IGZO (InGaZnO₄) [P2/m], vacancy on the Zn sublattice neighboring a W-for-In substitution, cation-ordered supercell, global-minimum configuration found per charge state / HSE06 hybrid DFT (remark: the supercell may bias an open shell's anisotropy; not checked against measurements) / transition level above the valence band top at a hydrostatic volume change of -1.5% (+2/+1): 0.354 eV / transition level above the valence band top at a hydrostatic volume change of +1.5% (+2/+1): 0.479 eV / transition level above the valence band top at -2% biaxial strain in the (001) plane (+2/+1): 0.619 eV / transition level above the valence band top at +2% biaxial strain in the (001) plane (+2/+1): 0.216 eV / transition level above the valence band top at -1% strain under uniaxial stress along [100] (+2/+1): 0.435 eV / transition level above the valence band top at +1% strain under uniaxial stress along [100] (+2/+1): 0.402 eV